DFT results

ZnRh (1 1 0) (Pm3̄m, No. 221); RPBE; DFT-RPBE adsorption energy E_ads of C 1.80 eV; adsorption energy of CH₃ calculated with the RPBE functional 0.96 eV; ΔE_C* − ΔE_CH₃* from RPBE 0.83 eV
LaCoSi (P4/nmm), (001) surface; RPBE; DFT-RPBE adsorption energy E_ads of C 2.74 eV
Zn₂Pd₆B (1 1 1) (Fm3̄m, No. 225), slab: large; RPBE; DFT-RPBE adsorption energy E_ads of C 3.48 eV; adsorption energy of CH₃ calculated with the RPBE functional 0.83 eV; ΔE_C* − ΔE_CH₃* from RPBE 2.65 eV
AuPt₄U (1 1 1) (F4̄3m, No. 216); RPBE; DFT-RPBE adsorption energy E_ads of C 2.50 eV; adsorption energy of CH₃ calculated with the RPBE functional 0.42 eV; ΔE_C* − ΔE_CH₃* from RPBE 2.08 eV
PbPd₂Lu₂ (1 0 0) (P4/mbm, No. 127); RPBE; DFT-RPBE adsorption energy E_ads of C 2.84 eV; adsorption energy of CH₃ calculated with the RPBE functional 0.21 eV; ΔE_C* − ΔE_CH₃* from RPBE 2.63 eV
InCo₈Mg₃B₈ (0 0 1) (P1̄, No. 2), slab: large; RPBE; DFT-RPBE adsorption energy E_ads of C 2.95 eV; DFT-RPBE adsorption energy E_ads of O -1.23 eV; RPBE adsorption energy difference E_ads(C) − E_ads(O) 4.18 eV
half-Heusler ZnNiSb (1 1 0); RPBE; DFT-RPBE adsorption energy E_ads of C 3.21 eV; adsorption energy of CH₃ calculated with the RPBE functional 1.05 eV; ΔE_C* − ΔE_CH₃* from RPBE 2.16 eV
NbNi4Cu4InGa6 (P-43m), (110) surface; RPBE (remark: relaxed again to a volume 8% larger than its try's); DFT-RPBE adsorption energy E_ads of C 1.85 eV
LaNiGe (I41md), (112) surface; RPBE; DFT-RPBE adsorption energy E_ads of C 2.45 eV
BeLaGe (101̄2) (P6₃/mmc, No. 194); RPBE; DFT-RPBE adsorption energy E_ads of C 2.22 eV
InRh₂Hf₂ (1 1 0) (P4/mbm, No. 127); RPBE; DFT-RPBE adsorption energy E_ads of C 2.00 eV
NiGeSe (0 1 0) (Pca2₁, No. 29), slab: large; RPBE; DFT-RPBE adsorption energy E_ads of C 3.03 eV; adsorption energy of CH₃ calculated with the RPBE functional 1.09 eV; ΔE_C* − ΔE_CH₃* from RPBE 1.94 eV
Pd₂LaGe (1 0 1) (Pnma, No. 62); RPBE; DFT-RPBE adsorption energy E_ads of C 3.08 eV; adsorption energy of CH₃ calculated with the RPBE functional 0.50 eV; ΔE_C* − ΔE_CH₃* from RPBE 2.58 eV
Ga₅ZnHfP₇ (C222, No. 21); RPBE (remark: +2.93 eV on another face); DFT-RPBE adsorption energy E_ads of C 2.53 eV
Hf₆C₅O (C2/m, No. 12); RPBE; DFT-RPBE adsorption energy E_ads of C 2.58 eV
Pt15Zn13Al4 (P4mm), slab: large; RPBE (remark: +3.74 eV and +3.73 eV on other faces); DFT-RPBE adsorption energy E_ads of C 3.15 eV
Ga₁₀Pd₂Ni₃ (0001) (R3̄m, No. 166); RPBE; DFT-RPBE adsorption energy E_ads of C 3.72 eV; adsorption energy of CH₃ calculated with the RPBE functional 0.68 eV; ΔE_C* − ΔE_CH₃* from RPBE 3.03 eV
CoLiP (1 0 1) (Pnma, No. 62), slab: large; RPBE; DFT-RPBE adsorption energy E_ads of C 2.63 eV; DFT-RPBE adsorption energy E_ads of O -0.49 eV; RPBE adsorption energy difference E_ads(C) − E_ads(O) 3.12 eV
Ga₂IrNiLa (0 0 1) (P4/nmm, No. 129); RPBE; DFT-RPBE adsorption energy E_ads of C 2.48 eV
AuAgPt₄ (0 0 1) (C2/m, No. 12); RPBE; DFT-RPBE adsorption energy E_ads of C 4.53 eV; adsorption energy of CH₃ calculated with the RPBE functional 1.05 eV; ΔE_C* − ΔE_CH₃* from RPBE 3.48 eV
HoPd2Pb (Fm-3m), (110) surface; RPBE; DFT-RPBE adsorption energy E_ads of C 3.04 eV; adsorption energy of CH₃ calculated with the RPBE functional 0.96 eV; ΔE_C* − ΔE_CH₃* from RPBE 2.08 eV
SnNiSm (1 0 1) (Pnma, No. 62); RPBE; DFT-RPBE adsorption energy E_ads of C 2.32 eV
Ga₁₀Pt₂Ni₃ (1 0 3) (I4/mmm, No. 139); RPBE; DFT-RPBE adsorption energy E_ads of C 3.46 eV; adsorption energy of CH₃ calculated with the RPBE functional 0.42 eV; ΔE_C* − ΔE_CH₃* from RPBE 3.04 eV
Cu₃AsSe₂S₂ (C2, No. 5); RPBE; DFT-RPBE adsorption energy E_ads of C 3.54 eV